crystal & space group & case & method & remark & result \\
\hline
AlN(10-10) with NH2 and H coadsorbed on all surface Al and N sites, respectively (one per site) & - & reaction N-AlMe(OiPr)* + N → N-Al(OiPr)(CH2)* + NH (hydrogen abstraction by a radical; following N-H* + AlMe2(OiPr) → N-AlMe(OiPr)* + CH4; the grafted Al is bonded to one N and one NH2 of the surface), 0.93 nm² cell & r2SCAN+rVV10 & not checked against measurements; no other adsorption site was searched & adsorption energy before reaction (negative if bound) -0.19 eV \\
amorphous In-Ga-O with In:Ga = 1:1 & - & 36 Ga atoms, defect-free, quenched sample 4 & HSE06 on r2SCAN geometries & such values missed their lab check; a learned potential made the glass & mean size of the quadrupole coupling C_Q of ⁷¹Ga (over all) 15.9 MHz; mean size of the quadrupole coupling C_Q of ⁷¹Ga (over the 27 bonded to 4 O) 15.5 MHz; mean size of the quadrupole coupling C_Q of ⁷¹Ga (over the 8 bonded to 5 O) 17.0 MHz \\
O-vacancy defect near the interface of an amorphous HfO2 film on amorphous InGaZn4O7 & - & 1.8 Å into the amorphous HfO2 from interface 2, at a site bonded to 3 Hf, Fermi level at the VBM of amorphous InGaZn4O7, against O2 molecules & HSE06 & one site in one model; the defect moves or rebonds away from this site; a lower structure may be missing; not checked against measurements & formation energy (charge +2) -2.82 eV \\
rhombohedral MgIr3Si7 (magnesium iridium silicide) & R-3c & r2SCAN structure & r2SCAN + SOC & - & ballistic conductance per area (across the (0001) plane) 0.256 ×10¹⁵ S/m²; ballistic conductance per area (across the (10-10) plane) 0.271 ×10¹⁵ S/m²; ballistic conductance per area (across the (11-20) plane) 0.271 ×10¹⁵ S/m²; ballistic conductance per area (across the (10-11) plane) 0.274 ×10¹⁵ S/m² \\
O at the symmetric (10-13)[1-210] tilt GB in Ru (hcp) & - & interstitial, 1.5 solute atoms per nm² & r2SCAN + Landauer transport & this method missed its lab check on pure metals' clean boundaries; may not be converged & specific resistance added to the clean boundary's 0.058 fΩ m²; specific resistance 0.376 fΩ m²; mean electron reflection probability 39.9 %; Landauer conductance per area 1.060 ×10¹⁵ S/m² \\
alpha-quartz SiO2 & P3221 & O-site P, net spin 1 μB at charge 0 and 0 μB at charge -1 & r2SCAN + one-dimensional multiphonon theory with HSE06 coupling & depends on where the coupling is taken; such values missed their lab check badly, and real capture can be far faster & direct multiphonon capture cross-section at 300 K (electron capture at charge 0) 5.3e-20 cm² \\
2H-WS2 & P63/mmc & Au on W's site, in the growth that favours it most, with chemical potentials relative to the elements of -0.18 eV for Au and -2.74 eV for W & r2SCAN+rVV10 with HSE06 band edges & not checked against measurements & formation energy with Fermi level at valence band top (charge +1) 4.32 eV; formation energy with Fermi level at valence band top (charge 0) 4.46 eV; formation energy with Fermi level at valence band top (charge -1) 5.08 eV; formation energy with Fermi level in mid gap 4.29 eV \\
gas-phase reaction Al(vinyl)Cl2 → AlCl2 + vinyl & - & - & ωB97M(2)//PBE0-D3(BJ) & not checked against measurements & bond dissociation enthalpy at 298 K 387.8 kJ/mol \\
O atom elimination from SbO2(OH) upon gas-phase electron capture to leave the SbO(OH)⁻ anion & - & - & PBE0-D3(BJ)//ωB97X-D3(BJ) & not checked against measurements & thermochemical threshold energy at 0 K 0.75 eV \\
gas-phase dissociative ionization e⁻ + BMe2(OEt) → BMe2⁺ + OEt + 2 e⁻ & - & - & B2GP-PLYP-D3(BJ)//ωB97X-D3(BJ) & not checked against measurements; a structure keeps a stray imaginary mode & thermochemical threshold energy at 0 K 11.79 eV \\
manganese–strontium neutral-atom pair in isolation & - & lowest electronic state found, positive if the Sr end is positive & scalar-relativistic r2SCAN & - & dipole moment (0.25 Å apart) 2.91 D; dipole moment (0.3 Å apart) 2.99 D; dipole moment (0.35 Å apart) 3.18 D; dipole moment (0.4 Å apart) 2.93 D; dipole moment (0.45 Å apart) 2.08 D; dipole moment (0.5 Å apart) -0.08 D \\
MgPt5As & P4/mmm & r2SCAN structure & r2SCAN + Boltzmann transport with a constant mean free path & this method missed its lab check & apparent carrier density from the size of the mean Hall coefficient at 295 K 1.45 ×10²² cm⁻³; Hall mobility at 295 K per nm of mean free path 2.61 cm²/(V s) \\